At the PBEsol level, Si(111) with an overlayer of Cl shows a grafting energy of -0.599 eV per site.
At the LDA level, silicon (111) grafted with SH shows a grafting energy of -0.593 eV per site.
At the PBEsol level, ⅔ F + ⅓ H on diamond (111) shows a grafting energy of 0.691 eV per site.
According to PBEsol, CH3/Si(111) under +2.5% strain has a grafting energy of 0.382 eV per site.
At the PBEsol level, ⅔ I + ⅓ Br on Ge(111) at +3% strain shows a grafting energy of -0.707 eV per site.